DFT results

Na₂OsCl₆ (space group R3̄, No. 148)
functional: HSE06
calculated band gap: 1.6 eV

V₂Pd₆Au (space group C2/m, No. 12)
functional: r2SCAN
states at the Fermi level: 0.68 per eV per atom

AgCr₄SnSe₈ (space group F4̄3m, No. 216)
functional: r2SCAN
net moment: 0.8 μB/atom

SrPtIrO6 (space group P312)
functional: r2SCAN
mean spins with what they induce (Ir): 3 μB

brezinaite (Cr3S4) (space group C2/m)
functional: r2SCAN
bulk modulus: 76 GPa

Na6InF12 (space group R-3)
functional: r2SCAN
nearest neighbours (F–F): 1.99 Å
nearest neighbours (In–F): 2.07 Å
nearest neighbours (Na–F): 2.23 Å

CaNi2Sb (space group R-3m)
functional: r2SCAN
calculated band gap with spin-orbit coupling: 0.00 eV

Ru₃PdGa₄ (space group Pmmm, No. 47)
functional: r2SCAN
plasma frequency: 5.05 eV
rms Fermi velocity: 6.60 ×10⁵ m/s
resistivity times mean free path: 13.5 ×10⁻¹⁶ Ω m²
lowest plasma frequency: 4.47 eV
highest plasma frequency: 5.51 eV
resistivity times mean free path along best axis: 11.7 ×10⁻¹⁶ Ω m²